Computed values

When YPd3Au4 (space group Immm) is calculated with TM (remark: doubtful: it includes the strain energy of another functional's geometry), the ΔH_f is -0.43 eV atom⁻¹.
We ran HISS on a sheet of WSTe (space group Imm2) (1 layer) and found that its IP is 5.41 eV.
We ran PBEsol+DMFT on FePtNi4 (space group P2/m) and found that its theoretical bandgap is 0.00 eV.
When a Na_Si center in MnP-type PtSi (sublattice concentration 1/16) is calculated with HSE, the near-Fermi-level density of states (DOS, window half-width ≈ 0.4 eV) is 0.179 states/eV per atom.
We ran r²SCAN on a Zn_Ge center (site 1 of 2) in Ti2Ge (space group P31m) (sublattice concentration 1/9) and found that its substitutional energy is 2.00 eV.
When the (10-11) surface of MgBe2N2 (space group P-3m1) (9.1 Å film) is calculated with r2SCAN+D3(BJ)-ATM, the IP is 4.16 eV.
When the (11-20) surface of InAlAsSb (space group R3m) (6.5 Å film) is calculated with HSE, the average nearest-neighbor distance is 2.605 Å, the height difference between the highest and lowest nuclei in the film is 5.265 Å and the shortest interatomic contact is 2.456 Å.
We ran MVS on a neutral Hf vacancy (site 3 of 3) in Hf3W3C4Si2 (space group P3m1) (48-atom cell) (remark: doubtful: the cells may differ in a second way, such as a distortion that only some of them made, so their differences needn't come from the stated change) and found that its near-Fermi-level density of states (DOS, window half-width ≈ 0.4 eV) is 0.363 states/eV per atom.